Within PBEsol ΔSCF on r2SCAN geometries, Mg on Ga's site next to Sn on Ga's site in β-Ga2O3 (C2/m) (charge 0, on the Ga site with 6 O at 1.94 to 2.07 Å, atom: O with 1 Ga at 1.82 Å, 1 Sn at 1.99 Å and 1 Mg at 2.04 Å, 2.0 Å from the defect) (remark: such values missed their lab check) is found to have an oxygen 1s core-electron binding energy minus its value at the same site in the defect-free lattice of -0.09 eV and an O 1s XPS chemical shift vs. the mean of all oxygen sites in the defect-free crystal of -0.31 eV.
Within r2SCAN ΔSCF on r2SCAN+rVV10 geometries, an O atom (in C5H5FeO3; bonded to O and C; one of 2 alike) of the adsorbed product of the step O-Fe(C5H5)* + O3 → O-Fe(C5H5O3)* (earlier: FeCp2 binds at O-H and loses Cp as CpH) on α-cristobalite SiO₂(101) slab with single (Q3) silanols at a coverage of 4.9 nm⁻² (adsorption density 0.61 nm⁻²) (remark: not checked against measurements; the product may have lower forms; less sure, as electrons probably drifted into a level that the hole pulls down) is found to have an O 1s core-level shift (CLS) from O bonded to O in the free O₃ molecule of -2.70 eV and a final-state part of ΔBE(O 1s) vs. O bonded to O in O₃(g) of -1.71 eV.
An O atom (neighbours Ga at 1.83 Å (which has 4 O), Zn at 1.93 Å (4 O), Zn at 1.94 Å (4 O)) in amorphous In-Ga-Zn oxide (In:Ga:Zn = 1:1:4) (defect-free, quenched sample 5) was studied in HSE06 ΔSCF on r2SCAN geometries (remark: not checked against measurements; a learned potential made the glass), where its core-electron binding energy shift ΔCEBE of O 1s from the O mean in the defect-free film equals -0.18 eV.
Within PBEsol ΔSCF on r2SCAN+rVV10 geometries, an O atom (bonded to Mo, and to In of the surface; one of 2 alike) of intact adsorbed MoO2Cl2 on clean InP(110) (adsorption density 0.68 nm⁻²) (remark: not checked against measurements; less sure, as electrons probably drifted into a level that the hole pulls down) is found to have an O 1s core-electron binding energy shift (ΔCEBE) relative to O bound to Mo in an isolated MoO₂Cl₂ molecule of -2.66 eV.
An O atom (bonded to 1 Si at 1.62 Å, 1 Ga at 2.16 Å and 1 In at 2.18 Å; bonded to the added Si; 2.5 Å into the amorphous InGa3Zn2O8 from the interface) at Si on Ga's site with added H (charge +2; 1.8 Å into the amorphous InGa3Zn2O8 from the interface) in a stack of amorphous HfO2 on amorphous InGa3Zn2O8 was studied in PBEsol ΔSCF on HSE06 geometries (remark: atoms' shifts narrowly missed their lab check; one small model of the interface; includes a wider rearrangement of the stack), where its defect-induced shift in the O 1s binding energy of the same atom equals 1.07 eV, its O 1s initial-state shift referenced to the same atom without the defect equals 0.68 eV and its final-state contribution to the O 1s core-level shift relative to the same atom without the defect equals 0.39 eV.
Within r2SCAN ΔSCF on r2SCAN+rVV10 geometries, an O atom (bonded to C, and to Al of the surface) of intact adsorbed acetic acid on pristine am-Al₂O₃ surface (adsorption density 0.90 nm⁻²) (remark: not checked against measurements; one small patch, and a learned potential made the glass; at best metastable, as a reacted form is lower) is found to have an O 1s core-electron binding energy shift (ΔCEBE) relative to O bound to C in an isolated AcOH molecule of 1.22 eV, an initial-state contribution to the oxygen 1s chemical shift from oxygen bonded to carbon in AcOH vapour of 2.45 eV and a final-state contribution to the O 1s core-level shift relative to O bonded to C in gas-phase AcOH of -1.23 eV.
Within PBEsol ΔSCF on r2SCAN+rVV10 geometries, an O atom (in OH; bonded to H, and to Si of the surface) of reacted H2O2 (split into OH (on Ge and Si) and OH (on Si)) on clean, dimerized Si₀.₅Ge₀.₅(100) with p(2x2) dimer buckling (adsorption density 0.82 nm⁻²) (remark: not checked against measurements; one random arrangement of the alloy; other products may be lower) is found to have a ΔEB(O 1s) relative to gas-phase H₂O₂ (O bonded to H and O) of -3.91 eV.
An O atom (neighbours Ga at 1.89 Å (which has 5 O), In at 2.14 Å (6 O), In at 2.18 Å (6 O), In at 2.48 Å (6 O)) in amorphous In-Ga-Zn oxide (In:Ga:Zn = 2:1:1) (defect-free, quenched sample 8) was studied in LAK ΔSCF on r2SCAN geometries (remark: not checked against measurements; a learned potential made the glass), where its core-electron binding energy shift ΔCEBE of O 1s from the O mean in the defect-free film equals -0.06 eV.
An O atom (neighbours Ga at 1.92 Å (which has 4 O), Ga at 1.94 Å (4 O), Ga at 2.02 Å (4 O), Zn at 2.05 Å (4 O); 3.96 Å from the defect) at an O vacancy (charge +2; the missing O was bonded to 2 Ga and 1 Zn; nearest metals Ga at 2.0 Å, Ga at 2.1 Å, Zn at 2.5 Å, Ga at 3.3 Å and Ga at 3.4 Å) in amorphous gallium zinc oxide with an atomic Ga:Zn ratio of 1:1 was studied in r2SCAN ΔSCF (remark: not checked against measurements; a learned potential made the glass; without the cell's charged background, about 0.2 eV higher per unit of positive charge), where its core-electron binding energy shift ΔCEBE of O 1s from the O mean in the defect-free film equals 1.00 eV.
Within r2SCAN ΔSCF, a Hᵢ-Zn_Cu pair in cubic Cu₂O (red copper oxide) (Pn-3m) (charge 0, atom: O with 3 Cu at 1.82 to 1.92 Å and 1 Zn at 1.95 Å, 1.9 Å from the defect) (remark: such values missed their lab check) is found to have an O 1s core-electron binding energy shift (ΔCEBE) relative to the pristine lattice of -0.45 eV, an O 1s initial-state CLS vs. defect-free bulk of -0.34 eV and a final-state contribution to the O 1s core-level shift relative to the perfect crystal of -0.11 eV.
Within HSE06 ΔSCF on r2SCAN geometries, an O atom (of a hydroxyl; neighbours Ga at 1.95 Å (which has 5 O), In at 2.18 Å (6 O), In at 2.51 Å (5 O); H at 0.982 Å; 0.98 Å from the defect) at interstitial H (charge -1; as a hydroxyl; nearest metals Ga at 2.5 Å, In at 2.6 Å, In at 2.7 Å, In at 3.0 Å and In at 3.2 Å) in amorphous In-Ga-Zn oxide (In:Ga:Zn = 2:3:1) (remark: a learned potential made the glass; it may ionize in a larger cell; metals trap two of the electrons, and in HSE06 such forms are almost never as stable as charge +1; without the cell's charged background, about 0.2 eV higher per unit of positive charge) is found to have a core-electron binding energy shift ΔCEBE of O 1s from the O mean in the defect-free film of 1.41 eV.
Within LAK ΔSCF on r2SCAN geometries, an O atom (neighbours Ga at 1.84 Å (which has 4 O), Zn at 1.91 Å (4 O), Zn at 2.02 Å (4 O); 3.53 Å from the defect) at an O vacancy holding one H (charge -1; as H on metal; the missing O was bonded to 4 Zn; nearest metals Zn at 1.6 Å, Zn at 1.8 Å, Zn at 1.8 Å, Zn at 2.5 Å and Zn at 3.4 Å) in amorphous gallium zinc oxide with an atomic Ga:Zn ratio of 1:5 (remark: not checked against measurements; a learned potential made the glass; metals trap two of the electrons, and in HSE06 such forms are almost never as stable as charge +1; without the cell's charged background, about 0.2 eV higher per unit of positive charge) is found to have a core-electron binding energy shift ΔCEBE of O 1s from the O mean in the defect-free film of -0.56 eV.